DFT results

dried amorphous SiO2, with strained, exposed Si and 1.4 free OH per nm², surface Si atom (bonded to 3 O, and to N of the adsorbate; 1.5 Å below the adsorbate-free surface's top heavy atom) beside reacted Zr(NEtMe)4 (split into C9H24N3Zr (on O and Si) and C3H8N (on Si)), coverage 0.69 per nm² / r²SCAN+rVV10 (remark: one small patch, and a learned potential made the glass; the surface is metastable, as it has a lower form; other products may be lower) / shortest bond length Si-O 1.63 Å / longest bond length Si-O 1.67 Å / bond length Si-N (to the adsorbate) 1.78 Å